Simulation summary

Compound  Space group  System  Theory  Remark  Result  lab value
MnCr2SnSe6  R3  on the lattice of MnCr2GeSe6  DFT-r2SCAN  -  maximum local spin moment 4.329 μ_B  -
ScMo2AlIn3  Cm  -  DFT-r2SCAN  -  mass density 7.514 g/cm3; avg. NN distance rNN 2.746 angstrom; unit-cell parameter a 9.856 angstrom; lattice constant b 5.548 angstrom; c-axis lattice parameter 9.834 angstrom; conventional-cell β 90.09 °  -
TiAu4Zn3  I4/mmm  -  SevenNet-l3i5 (machine-learned potential)  -  max. Γ phonon freq. (computed cell) 234.1 cm^-1  -
ZrTi2MoN4  R3m  -  PET-MAD-S 1.6 (machine-learned potential)  -  Hill shear modulus 113.3 GPa; E_Hill 294.5 GPa; elastic stiffness coefficient c11 369.8 GPa; elastic stiffness coefficient c12 133.5 GPa; elastic stiffness coefficient c13 213.9 GPa; elastic stiffness coefficient c33 355.3 GPa  -
RbKBrI  P4/mmm  +1.6% (110) biaxial strain  PBE0@PBE  -  calculated smallest valence-to-conduction band gap at the same k-point 5.817 eV  -
pyrite-type GeO2  -  -  revM06  -  calculated smallest valence-to-conduction band gap at the same k-point 5.428 eV  GeO2 (rutile, P42/mnm): optical gap = 5.35 eV (direct-allowed transition)
MnCu3Al2  P4/mmm  lattice parameters set to MnRu3Al2 values  PBEsol+DMFT  -  calculated band gap 0.00 eV  -
Cr2C  I4/mcm  lattice parameters set to Cr2B values  vdW-DF3-opt2  -  average DOS within approximately ±0.2 eV of the Fermi level 0.892 states/eV per atom  -
La2YBiO4Te2  Amm2  -  DFT-r2SCAN  -  unit-cell parameter a 5.725 angstrom; lattice constant b 5.726 angstrom; c-axis lattice parameter 12.85 angstrom; mass density 7.056 g/cm3; avg. NN distance rNN 2.541 angstrom; minimum first-shell coordination distance d_min of O 2.263 angstrom  -
Mg2Al2Te5  P-3m1  -  r²SCAN+D3(BJ)  -  mass density 4.604 g/cm3; avg. NN distance rNN 2.684 angstrom; unit-cell parameter a 4.204 angstrom; c-axis lattice parameter 17.45 angstrom; average distance from the Mg site to its 6 nearest neighbors 2.919 angstrom  -
Fe2Ni  Immm  -  DFT-PBEsol  -  unit-cell parameter a 2.505 angstrom; lattice constant b 3.385 angstrom; c-axis lattice parameter 7.806 angstrom; mass density 8.549 g/cm3; avg. NN distance rNN 2.469 angstrom  -
HfZr  P-6m2  +1% (0001) biaxial strain  DFT (LDA)  -  lowest zone-center optical phonon frequency (negative if imaginary) 76.24 cm^-1  -
AgCd2GaSe4  Cm  +2% (010) biaxial strain  BLYP  -  E_strain 4.519 meV per atom; average in-plane normal stress (+ tensile, − compressive) 1.200 GPa  -
2H-WTe2  -  4 GPa  DD-RSH-CAM  -  optical transition energy (median) 3.947 eV  -
Ga8Te3Se5  P3m1  +3% (0001) biaxial strain  r²SCAN+D3(BJ)  -  strain along the (0001) plane normal -1.724 %  -
Ba3Hf2O7  I4/mmm  -  DFT-HSE06  -  calculated smallest valence-to-conduction band gap at the same k-point 5.307 eV  -
CaLaPt2Ni6B2  P6/mmm  -  PET-OMat-S (machine-learned potential)  -  V/N 13.7 Å³ per atom  -
CsTaCl6  F-43m  -  MS-B86bl  doubtful  electron effective mass 3.68 m_e  -
MgAg2SiSe4  I-42m  -  DFT-r2SCAN  -  formation energy from the elements -0.60 eV atom⁻¹  -
GaSCl  Amm2  -  SCAN+rVV10  -  directionally averaged hole effective mass (harmonic mean) 1.544 m_e  -
Al4GaAs5  I-4  -  DFT-r2SCAN  -  directionally averaged hole effective mass (harmonic mean) 0.241 m_e  -
Ag2AlGaS4  I-42m  -  DFT-PBEsol  -  lowest zone-center optical phonon frequency (negative if imaginary) 55.10 cm^-1  -
Zr2ZnAl  P4/mmm  -  DFT (LDA)  -  K0 121 GPa  -
NiAg4Al5  P3m1  -1% (0001) biaxial strain  DFT-r2SCAN  -  average DOS within approximately ±0.2 eV of the Fermi level 0.349 states/eV per atom; E_strain 1.958 meV per atom; average in-plane normal stress (+ tensile, − compressive) -1.877 GPa  -